First-principles data

r2SCAN meta-GGA run on rubidium interstitial in amorphous InGaZnO4, +1 charge state, average over supercells (remark: a learned potential made the glass) finished: Bader charge of rubidium (Rb) at the saddle point of the diffusion hop = 0.78 e, saddle-point net spin moment for migration = 0 μ_B, minimum Rb–neighbour separation at the saddle point of the migration path = 2.47 Å, E_strain of the glass (transition state of migration) = 3.29 eV
r2SCAN meta-GGA run on an extra Rb atom in hydrogenated amorphous silicon carbonitride (SiCN:H) with 39% H, charge +1, mean over cells' lowest sites (remark: the glass is a bond-switching model) finished: QTAIM charge of Rb = 0.89 e, N↑ − N↓ = 0 μ_B